amorphous W4N with one W atom replaced by Zn, mean value over the sites sampled
functional: PBEsol on r²SCAN geometries
remark: not checked against measurements; a learned potential made the glass; only 2 sites gave a value; sites were chosen for an easy hop of the host's atom
binding energy to a neighbouring W vacancy (positive if they attract): 0.08 eV
barrier to hop into a neighbouring W vacancy: 0.31 eV
activation energy of the vacancy hop relative to W's own (barrier difference less binding): -0.60 eV

amorphous W2C with one W atom replaced by Be, mean value over the sites sampled
functional: PBEsol on r²SCAN geometries
remark: not checked against measurements; a learned potential made the glass; some hops differ from the host atom's; sites were chosen for an easy hop of the host's atom
binding energy to a neighbouring W vacancy (positive if they attract): -0.28 eV
activation energy of the vacancy hop relative to W's own (barrier difference less binding): -0.20 eV